{"formula": "zinc blende ZnSe", "sg": "F-43m", "case": "Ge_Zn defect, net magnetization 1 μB (q = +1), 0 μB (q = 0)", "xc": "HSE", "remark": "from an extrapolated curve; such barriers missed their lab check, and real ones can be far lower", "ΔEb for electron capture, q = +1 (classical, from potential energy curves along the configuration coordinate) [eV]": 0.25}
{"formula": "α-cristobalite SiO2(101) with a single-silanol density of 4.9 nm⁻²", "case": "band of the O-H stretch of OH bonded to Si (2 modes per cell) at the reacting site before the step O-SiMe3* + [AlMe2(OiPr)]2 → O-Al2Me3(OiPr)2* + SiMe4 (earlier: SiMe3(NMe2) binds at O-H and loses NMe2 as HNMe2), A_cell = 1.6 nm²", "xc": "GGA-PBEsol", "remark": "not checked against measurements", "IR intensity per cell with the field normal to the surface [km/mol]": 35}
{"formula": "S diffusion along the coincidence interface of Ir(111) with Si-terminated 3C-SiC(111)", "case": "matched at 4:3 surface cells, rotated by 30°, SiC strained by 1.9% and 1.9%", "xc": "GGA-PBEsol", "remark": "the same calculation in r2SCAN missed its lab check; an idealized interface", "Q along [-101] (formation + migration) [eV]": 3.08, "Q along [1-21] (formation + migration) [eV]": 3.08, "minimum activation energy over directions, referenced to bulk diffusion [eV]": 0.06, "segregation-corrected activation energy difference, Qgb + E_seg − Q_bulk (easiest direction) [eV]": -0.96}
{"formula": "interstitial hydrogen close to the interface of SiO2 with the (001) face of silicon (model 2)", "case": "1.4 Å into Si from interface 1, 2 Si bonds at q = +1, 1 Si bonds at q = -1", "xc": "r²SCAN", "remark": "one site in one model; shallow levels aren't counted; includes a wider rearrangement of the stack", "thermodynamically stable charge state with the Fermi level at the Si valence band maximum [e]": 1, "stable charge state at the Si CBM [e]": -1}
{"formula": "2×1-reconstructed Si(100) surface with each dimer atom capped by a single hydrogen atom", "case": "reaction Si-H* + PO(OMe)3 → Si-PO(OMe)2* + MeOH (ligand exchange on a hydrogen-ended surface), lateral cell size 1.18 nm²", "xc": "rev-vdW-DF2//r²SCAN+rVV10", "remark": "not checked against measurements", "pre-reaction adsorption energy (negative = energetically favorable) [eV]": -0.49, "E(separated products) − E(separated reactants) [eV]": 0.17, "energy of the adsorbed products relative to the separated reactants, prior to desorption [eV]": -0.07, "volatile by-product desorption energy [eV]": 0.24}
{"formula": "amorphous In-Zn-O with In:Zn = 2:1", "case": "In atom (neighbours O at 2.08, 2.15, 2.19, 2.25 and 2.61 Å; H at 1.82 Å; nearest metal In at 3.04 Å; 1.82 Å from the defect) at interstitial H (charge -1; as H on metal; nearest metals In at 1.8 Å, In at 1.9 Å, Zn at 2.6 Å, In at 3.2 Å and Zn at 3.5 Å)", "xc": "HSE06 on r²SCAN geometries", "remark": "such values missed their lab check, which had only other elements; a learned potential made the glass; usually not the lowest form at this charge", "¹¹⁵In quadrupole coupling C_Q (eQV_zz/h) [MHz]": 333, "asymmetry parameter of the nuclear quadrupole interaction": 0.20}
{"formula": "rock salt MgO", "case": "As_Mg defect, neutral charge state with 1 unpaired electron", "xc": "HSE06 (partly with r²SCAN force constants) + T-matrix and Boltzmann transport", "remark": "the same calculation in r2SCAN missed its lab check; leaves out scattering by the defect's spin or reorientation", "concentration of defects at which the phonon thermal conductivity at 300 K falls by 10% [cm^-3]": 1.9e+19, "concentration of defects at which the phonon thermal conductivity at 300 K falls by 50% [cm^-3]": 2.7e+20}
{"formula": "HfB2", "sg": "P6/mmm", "case": "Cr impurity, chemical potentials bounded by the elemental phases or spontaneous vacancy formation, competing compounds not considered", "xc": "optB86b-vdW on r²SCAN geometries", "remark": "not checked against measurements; may not be converged with the cell's size; this route is in doubt", "equilibrium Ea for interstitial diffusion from the ground-state site, Hf-rich [eV]": 8.00, "equilibrium Ea for interstitial diffusion from the ground-state site, B-rich [eV]": 11.13}